{"formula": "interface of In0.625Al0.375As0.8125P0.1875 with InP, strained to InP (001)", "xc": "HSE06 + spin-orbit coupling", "electron barrier from the first layer into the second [eV]": -0.125, "hole barrier from the first layer into the second [eV]": 0.183, "calculated first layer's gap [eV]": 1.326, "calculated second layer's gap [eV]": 1.384}
{"formula": "interface of Si0.03125Ge0.96875 with ZnS0.5Te0.5, strained to Ge (110)", "xc": "HSE06 + spin-orbit coupling", "remark": "this method failed a lab check: barrier for electrons", "electron barrier from the first layer into the second [eV]": 0.416}